Computed values

At the rev-vdW-DF2 level, the reaction Ru(EtCp)2* → Ru(EtCp)* + (EtCp)* on Ru(0001) precovered with 3.8 CO per nm² (1.59 nm² cell) (remark: this method missed its lab check on clean surfaces' barriers; any barrier to entering the layer is left out; the saddle is mainly another motion than the bond's breaking) shows a transition-state level on the energy profile, with the gas-phase reactant as zero of -0.51 eV.